Within DFT-PBE, trigonal GaAlFeF<sub>9</sub> in P3m1, No. 156 is found to have a crystallographic density D<sub>x</sub> of 3.285 g/cc, an average nearest-neighbor distance of 1.865 Å, a length of lattice vector a of 5.358 Å, a unit-cell edge length c of 6.578 Å, an average bond length from Al to its 6 closest atoms of 1.828 Å and an average bond length from Ga to its 6 closest atoms of 1.914 Å. Within DFT-r2SCAN, a nanosheet of trigonal hafnium ditelluride in P-3m1, No. 164 (3 monolayers) is found to have a workfunction of 4.84 eV. A (0001)-oriented surface of rhombohedral Zr<sub>3</sub>C<sub>2</sub> in R-3c, No. 167 (d<sub>slab</sub> = 8.0 Å) was studied in DFT-PBE (remark: doubtful: it includes the strain energy of another functional's geometry), where its surface energy equals 1.21 J m-2. Within DFT-PBE, the (101) surface of Zr2Al in I4/mcm (12.7 Å film) is found to have a surface energy of 1.64 J m-2. Within rev-vdW-DF2, a neutral Cr interstitial in rhombohedral GeCrTe<sub>3</sub> in R-3, No. 148 (30-atom simulation cell) (remark: doubtful: the moment doesn't fit the electron count, so bands are partly filled on this k-mesh) is found to have a net magnetic moment of the simulation cell (spin only) of 20.21 μ_B and a maximum site-projected spin moment of 3.154 μ_B. Within DFT-PBE, a (100)-oriented surface of orthorhombic TiSiGe in Fdd2, No. 43 (d<sub>slab</sub> = 6.1 Å) is found to have a workfunction of 4.00 eV. Within DFT-PBEsol, a (11-20)-oriented surface of rhombohedral ZnCdS<sub>2</sub> in R3m, No. 160 (d<sub>slab</sub> = 3.9 Å) is found to have an IP of 6.06 eV. A (10-10) film of CaGa2 (about 8 Å thick, with Sn for the outermost Ga) was studied in DFT-PBEsol (remark: doubtful), where its average DOS within approximately ±0.2 eV of the Fermi level equals 0.512 states/eV per atom. Within LAK, a neutral H interstitial in hexagonal zirconium nitride in P6<sub>3</sub>/mmc, No. 194 (+0.8% biaxial (0001) strain, 36-atom supercell, Zr-rich conditions) (remark: doubtful: it includes the strain energy of another functional's geometry) is found to have a defect formation energy of 0.63 eV. Within TPSS, A15 Zr3Sn in Pm-3n is found to have an average DOS within approximately ±0.4 eV of the Fermi level of 1.248 states/eV per atom. A nanosheet of O1-cobalt dioxide (1-layer slab) was studied in r2SCAN+D3(BJ), where its total magnetic moment per atom equals 0.33 μ_B/atom. Within DFT (LDA), a (11-20)-oriented surface of wurtzite magnesium telluride (d<sub>slab</sub> = 11.5 Å) (remark: doubtful: it includes the strain energy of another functional's geometry) is found to have a surface energy of 0.39 J m-2. GeSi2N4 in Pm was studied in DFT-PBEsol, where its length of lattice vector a equals 7.763 Å, its unit cell dimension b equals 2.965 Å and its unit-cell edge length c equals 7.768 Å. A neutral In vacancy (next to 3 As and 1 P) in trigonal In<sub>3</sub>P<sub>2</sub>As in P3m1, No. 156 (24-atom simulation cell) was studied in DFT-r2SCAN, where its average outward displacement of the defect's nearest neighbors equals -0.242 Å and its maximum host-atom displacement equals 0.258 Å. Within optB88-vdW, a neutral Se vacancy (site 4 of 4) in WMo3S4Se4 in Cm (24-atom cell, from the pure elements) (remark: doubtful: it includes the strain energy of another functional's geometry) is found to have a defect formation energy of 2.58 eV. Within PW91, monoclinic InB<sub>3</sub>P<sub>2</sub>Sb<sub>2</sub> in Pm, No. 6 is found to have an average DOS within approximately ±0.4 eV of the Fermi level of 0.278 states/eV per atom. P on the Si site in rhombohedral silicon carbide in R3m, No. 160 (1-in-16 doping, with -1% equibiaxial strain parallel to (111)) was studied in PBE+D3(BJ) (remark: doubtful), where its net magnetic moment of the simulation cell (spin only) equals 0.000 μ_B and its maximum site-projected spin moment equals 0.000 μ_B. Within DFT-r2SCAN, S on the N site (site 4 of 4) in trigonal tin nitride in P31c, No. 159 (1 out of 16) is found to have a substitutional energy of -0.02 eV. Within DFT-PBE, monoclinic PdPtSi<sub>2</sub> in P2<sub>1</sub>/m, No. 11 is found to have a minimum optical phonon frequency ω<sub>min</sub> at the Γ point (imaginary modes negative) of 56.34 1/cm. spinel zinc gallate was studied in TPSS (remark: doubtful: it includes the strain energy of another functional's geometry), where its E<sub>f</sub> equals -1.85 eV per atom. A neutral Si-on-Ta antisite in tetragonal TaSiAs in P4/nmm, No. 129 (24-atom simulation cell) was studied in DFT-PBE, where its average DOS within approximately ±0.4 eV of the Fermi level equals 0.313 states/eV per atom. Within DFT-PBE, a neutral Al vacancy (site 1 of 2) in trigonal Al<sub>2</sub>Ga<sub>3</sub>InSb<sub>6</sub> in P3m1, No. 156 (36-atom simulation cell) (remark: doubtful: the moment doesn't fit the electron count, so bands are partly filled on this k-mesh) is found to have a calculated E<sub>LUMO</sub> − E<sub>HOMO</sub> of 0.000 eV. Within DFT-r2SCAN, a neutral Te-on-S antisite in Zn4SSeTe2 in Cm (32-atom cell, from the pure elements) is found to have a defect formation energy of 0.80 eV. CdAgAsO4 in Cmcm was studied in MACE-MPA-0 (machine-learned potential), where its E<sub>f</sub> equals -1.14 eV per atom. trigonal SnSi<sub>3</sub>C<sub>2</sub>Ge<sub>2</sub> in P3m1, No. 156 was studied in DFT-PBEsol, where its length of lattice vector a equals 3.596 Å and its unit-cell edge length c equals 12.10 Å. A neutral Ga vacancy (site 1 of 2) in hexagonal Ga<sub>2</sub>InN<sub>3</sub> in P6<sub>3</sub>mc, No. 186 (36-atom supercell, referenced to the pure elements) was studied in DFT-PBE, where its defect formation energy equals 6.46 eV. A (11-20)-oriented surface of hexagonal ZrHfN<sub>2</sub> in P-6m2, No. 187 (d<sub>slab</sub> = 6.3 Å) was studied in DFT-PBEsol, where its average DOS within approximately ±0.2 eV of the Fermi level equals 0.563 states/eV per atom. monoclinic GaIn<sub>4</sub>P<sub>5</sub> in Cm, No. 8 was studied in RPBE, where its calculated widest band gap in the vicinity of the Fermi level equals 0.493 eV and its calculated E<sub>LUMO</sub> − E<sub>HOMO</sub> equals 0.493 eV. As measured, Ga0.2In0.8P (alloy, F-43m) has a band gap of 1.54 eV (single crystal, 300 K, direct, absorption). monoclinic Pt<sub>3</sub>Co<sub>2</sub>Fe in C2/m, No. 12 was studied in EAM (force field) (remark: without LO-TO splitting), where its maximum zone-center phonon frequency (no LO-TO splitting) equals 242 1/cm. Within DFT-PBEsol, monoclinic ZnMgGe<sub>2</sub>O<sub>6</sub> in C2/c, No. 15 is found to have a crystallographic density D<sub>x</sub> of 4.961 g/cc, an average nearest-neighbor distance of 1.806 Å, a length of lattice vector a of 9.699 Å, a unit cell dimension b of 9.027 Å, a unit-cell edge length c of 5.180 Å and a β angle of the conventional unit cell of 102.3 degrees. Within PET-OMat-S (machine-learned potential), Li4SSe in R-3m is found to have a bulk modulus of 38 GPa. Within DFT-PBE, a (111)-oriented surface of cubic AgAl<sub>3</sub> in Pm-3m, No. 221 (d<sub>slab</sub> = 18.8 Å) is found to have a workfunction of 4.11 eV.